* wurtzite GaN (P63mc), Ge on Ga's site next to Li on Ga's site, charge +1, spin 1, about C1 symmetry, nucleus: Ga with 4 N at 1.93 to 1.95 Å, 3.88 Å from the atom with the most spin: DD-PBE0 on HSE06 geometries (remark: the isotropic part lacks core polarization) isotropic hyperfine parameter a(⁶⁹Ga) -52.4 MHz, axial hyperfine coupling constant b of ⁶⁹Ga (with A∥ = a + 2b) 1.29 MHz